Q: What does DFT-PBEsol give for orthorhombic Cd1 Mg4 O5 (010) (Immm, orthorhombic) (thickness t = 4.4 Å)?
A: The mean distance to the nearest neighbour is 2.126 Å, the distance between the film's outermost nuclei is 2.700 Å and the shortest distance between two atoms is 2.087 Å.

Q: What does DFT-PBEsol give for trigonal Se1 Te1 Zn2 (11-20) (P3m1, trigonal) (thickness t = 8.3 Å)?
A: The mean distance to the nearest neighbour is 2.446 Å, the distance between the film's outermost nuclei is 6.944 Å and the shortest distance between two atoms is 2.371 Å.

Task: estimate the DFT-PBE result for orthorhombic Ge1 O4 Sn1 (010) (Cmmm, orthorhombic) (thickness t = 13.3 Å).
Answer: mean distance to the nearest neighbour 1.954 Å, distance between the film's outermost nuclei 12.59 Å and shortest distance between two atoms 1.865 Å

Q: What does DFT-r2SCAN give for rhombohedral Cd1 Mg1 S2 (11-20) (R-3m, rhombohedral) (thickness t = 11.4 Å)?
A: The mean distance to the nearest neighbour is 2.529 Å, the distance between the film's outermost nuclei is 9.571 Å and the shortest distance between two atoms is 2.423 Å.

Task: estimate the DFT (LDA) result for the (100) surface of Pd2InAs (Pmn21) (5.3 Å film).
Answer: mean distance to the nearest neighbour 2.491 Å, distance between the film's outermost nuclei 3.474 Å and shortest distance between two atoms 2.425 Å

Q: What does DFT-PBE give for a 2D sheet of Br6 Cr1 V1?
A: The mean distance to the nearest neighbour is 2.526 Å, the height between the outermost atoms is 2.904 Å, the lattice constant a is 6.493 Å, the mean distance from Cr to its 6 nearest neighbours is 2.523 Å and the mean distance from V to its 6 nearest neighbours is 2.547 Å.

Task: estimate the DFT-PBE result for orthorhombic Ge2 Ti1 V1 (100) (Immm, orthorhombic) (thickness t = 5.3 Å).
Answer: mean distance to the nearest neighbour 2.593 Å, distance between the film's outermost nuclei 3.814 Å and shortest distance between two atoms 2.488 Å

Q: What does DFT-r2SCAN give for monoclinic C1 N2 Ti3 (100) (C2/m, monoclinic) (thickness t = 9.0 Å)?
A: The mean distance to the nearest neighbour is 2.042 Å, the distance between the film's outermost nuclei is 7.585 Å and the shortest distance between two atoms is 1.994 Å.

Task: estimate the DFT-PBEsol result for the (010) surface of IrCS4 (P21/c) (11.3 Å film).
Answer: mean distance to the nearest neighbour 1.879 Å, distance between the film's outermost nuclei 10.37 Å and shortest distance between two atoms 1.572 Å

Task: estimate the DFT-PBE result for tetragonal As1 Ga3 N2 (100) (I-4m2, tetragonal) (thickness t = 3.5 Å).
Answer: mean distance to the nearest neighbour 1.964 Å, distance between the film's outermost nuclei 5.827 Å and shortest distance between two atoms 1.863 Å

Task: estimate the PBE+D3(BJ) result for a 2D sheet of monoclinic Se3 Te1 W2 (P2_1/m, monoclinic) (1L nanosheet).
Answer: mean distance to the nearest neighbour 2.566 Å, height between the outermost atoms 3.579 Å, lattice constant a 3.337 Å and lattice constant b 5.767 Å

Q: What does rev-vdW-DF2 give for a 2D sheet of rhombohedral Ni1 O1 S1 (R3m, rhombohedral) (1L nanosheet)?
A: The mean distance to the nearest neighbour is 2.045 Å, the height between the outermost atoms is 2.146 Å and the lattice constant a is 3.067 Å.

Task: estimate the PBE+D3(BJ) result for a 2D sheet of CdCl2-type nickelous iodide (R-3m, rhombohedral) (1L nanosheet) (remark: not the ground state).
Answer: mean distance to the nearest neighbour 2.717 Å, height between the outermost atoms 3.033 Å and lattice constant a 3.904 Å

Q: What does DFT-PBEsol give for the (100) surface of Mn2Sb (P4/nmm) (3.9 Å film) (remark: not the ground state)?
A: The mean distance to the nearest neighbour is 2.629 Å, the distance between the film's outermost nuclei is 2.898 Å and the shortest distance between two atoms is 2.609 Å.

Q: What does DFT-r2SCAN give for the (100) surface of Pt2GeSi (Pmn21) (5.4 Å film)?
A: The mean distance to the nearest neighbour is 2.408 Å, the distance between the film's outermost nuclei is 3.794 Å and the shortest distance between two atoms is 2.368 Å.

Q: What does DFT-PBE give for FeB-type zirconium monogermanide (100) (thickness t = 14.2 Å)?
A: The mean distance to the nearest neighbour is 2.692 Å, the distance between the film's outermost nuclei is 12.42 Å and the shortest distance between two atoms is 2.630 Å.

Q: What does DFT-PBEsol give for rhombohedral Be3 Cd1 S3 Se1 (11-20) (R3m, rhombohedral) (thickness t = 9.0 Å)?
A: The mean distance to the nearest neighbour is 2.144 Å, the distance between the film's outermost nuclei is 8.775 Å and the shortest distance between two atoms is 2.012 Å.

Q: What does DFT-PBEsol give for monoclinic Hf1 N4 Sr2 Zr1 (010) (C2/m, monoclinic) (thickness t = 6.7 Å)?
A: The mean distance to the nearest neighbour is 2.168 Å, the distance between the film's outermost nuclei is 5.537 Å and the shortest distance between two atoms is 2.019 Å.

Task: estimate the DFT-PBEsol result for the (001) surface of HfGeO4 (I41/a) (10.5 Å film).
Answer: mean distance to the nearest neighbour 1.834 Å, distance between the film's outermost nuclei 9.647 Å and shortest distance between two atoms 1.779 Å

Task: estimate the DFT-PBEsol result for the (001) surface of W2MoSi6 (Fmmm) (13.6 Å film).
Answer: mean distance to the nearest neighbour 2.538 Å, distance between the film's outermost nuclei 11.37 Å and shortest distance between two atoms 2.493 Å

Q: What does DFT-PBE give for hexagonal Al1 Mn1 Ni1 (11-20) (P6_3/mmc, hexagonal) (thickness t = 8.3 Å)?
A: The mean distance to the nearest neighbour is 2.446 Å, the distance between the film's outermost nuclei is 6.472 Å and the shortest distance between two atoms is 2.352 Å.

Q: What does DFT-PBE give for orthorhombic Mo1 Si4 Ti1 (110) (F222, orthorhombic) (thickness t = 4.1 Å)?
A: The mean distance to the nearest neighbour is 2.442 Å, the distance between the film's outermost nuclei is 3.406 Å and the shortest distance between two atoms is 2.393 Å.

Q: What does DFT-PBEsol give for tetragonal In1 Pb4 Te5 (110) (I4/mmm, tetragonal) (thickness t = 9.6 Å)?
A: The mean distance to the nearest neighbour is 3.102 Å, the distance between the film's outermost nuclei is 6.446 Å and the shortest distance between two atoms is 2.963 Å.

Q: What does DFT-PBEsol give for monoclinic Mo1 W4 (100) (C2/m, monoclinic) (thickness t = 12.9 Å)?
A: The mean distance to the nearest neighbour is 2.622 Å, the distance between the film's outermost nuclei is 11.21 Å and the shortest distance between two atoms is 2.513 Å.